DFT results

Compound & Case & Functional & Remark & Formation energy (charge -2) [eV] \\
\hline
interstitial O in a-InGaZnO4 cooled at a rate of 3 K ps⁻¹ & mean over 3 sites with 1 In + 1 Ga + 1 Zn around the defect's anion, Fermi level at the conduction band minimum, against ½O2 & HSE06 & a learned potential made the glass; not checked against measurements, and a related check on crystals missed & -0.88 \\